Computed values

As$_{2}$Co$_{2}$O$_{7}$ (Cm, #8) by r²SCAN+U => largest atomic moment 2.61 μB, magnetisation 0.00 T, lead of parallel spins over the best other order -9 meV per magnetic atom
FeGd$_{2}$MnO$_{6}$ (P2$_{1}$/c, #14) by r²SCAN+U+rVV10 (remark: the magnetic order is undecided) => largest atomic moment 6.86 μB, magnetisation 0.00 T, lead of parallel spins over the best other order -48 meV per magnetic atom
MgNiO$_{6}$Tc$_{2}$ (R3, #146) by r²SCAN+U => largest atomic moment 1.64 μB, magnetisation 0.00 T, lead of parallel spins over the best other order -155 meV per magnetic atom
CrI$_{6}$V$_{2}$ (C2/m, #12) by r²SCAN+U+rVV10 (remark: the magnetic order is undecided) => largest atomic moment 3.79 μB, magnetisation 0.39 T, lead of parallel spins over the best other order 1 meV per magnetic atom
Ni$_{9}$O$_{10}$ (C2/m, #12) by r²SCAN+U => largest atomic moment 1.66 μB, magnetisation 0.00 T, lead of parallel spins over the best other order -64 meV per magnetic atom
O$_{8}$Sc$_{2}$V$_{5}$ (C222, #21) by r²SCAN+U => largest atomic moment 2.15 μB, magnetisation 0.00 T, lead of parallel spins over the best other order -244 meV per magnetic atom
NbFeBe4 (Cmmm) by r2SCAN => largest atomic moment 2.05 μB, magnetisation 0.00 T, size of the spin polarisation at Fermi level 0.0 %, lead of parallel spins over the best other order -16 meV per magnetic atom
MnSiYb (P4/nmm, #129) by r2SCAN => largest atomic moment 3.59 μB, magnetisation 0.00 T, size of the spin polarisation at Fermi level 0.0 %, lead of parallel spins over the best other order -231 meV per magnetic atom
Fe$_{4}$Ga$_{6}$Mn$_{2}$Ti (Immm, #71) by r2SCAN => largest atomic moment 2.89 μB, magnetisation 0.84 T, size of the spin polarisation at Fermi level 5 %, lead of parallel spins over the best other order 43.3 meV per magnetic atom
AlClEu$_{2}$H$_{6}$ (P$\bar{3}$m1, #164) by r2SCAN (remark: the magnetic order is undecided) => largest atomic moment 6.73 μB, magnetisation 1.14 T, lead of parallel spins over the best other order 1 meV per magnetic atom
YbBO3 (R-3c) by r2SCAN (remark: the magnetic order is undecided) => largest atomic moment 0.93 μB, magnetisation 0.20 T, lead of parallel spins over the best other order 1 meV per magnetic atom
CoF$_{3}$ (Immm, #71) by r²SCAN+U => largest atomic moment 3.13 μB, magnetisation 0.00 T, lead of parallel spins over the best other order -160.2 meV per magnetic atom; vs measured: CoF3 (rhombohedral VF3 type, R-3c): ordered moment 4.4 μB (for Co, neutron diffraction)